First-principles data

At the hybrid DFT (HSE06) level, the vacancy-fluorine pair (Va_C–F_C) in 4H-silicon carbide (4H polytype, charge +2, spin 1/2, on the quasi-cubic site of C and the quasi-cubic site of C, about C1 symmetry, nucleus: C with 4 Si at 1.87 to 2.04 Å, 3.4 Å from the atom with the most spin, mean of 2 alike) shows a principal ¹³C hyperfine value (smallest in size) of 32.2 MHz, a principal ¹³C hyperfine value (middle in size) of 32.5 MHz, a principal ¹³C hyperfine value (largest in size) of 45.0 MHz and a core-polarization part of the isotropic ¹³C hyperfine coupling of -4.00 MHz. At the hybrid DFT (HSE06) level, Cu on C's site in C [Fd-3m] (charge +1, spin 1, about C3v symmetry, nucleus: C with 3 C at 1.49 to 1.52 Å and 1 Cu at 1.79 Å, 1.79 Å from the atom with the most spin, mean of 3 alike) shows a principal ¹³C hyperfine value (smallest in size) of 5.99 MHz, a principal ¹³C hyperfine value (middle in size) of 7.32 MHz, a principal ¹³C hyperfine value (largest in size) of 74.3 MHz and a core-polarization part of the isotropic ¹³C hyperfine coupling of -27.0 MHz. At the hybrid DFT (HSE06) level, C on Si's site next to interstitial H in diamond cubic Si [Fd-3m] (charge 0, spin 1/2, about C3v symmetry, nucleus: C with 1 H at 1.12 Å and 3 Si at 1.97 Å, part of the defect, 3.26 Å from the atom with the most spin) shows a principal ¹³C hyperfine value (smallest in size) of 76.8 MHz, a principal ¹³C hyperfine value (middle in size) of 76.8 MHz, a principal ¹³C hyperfine value (largest in size) of 96.8 MHz and a core-polarization part of the isotropic ¹³C hyperfine coupling of -5.90 MHz.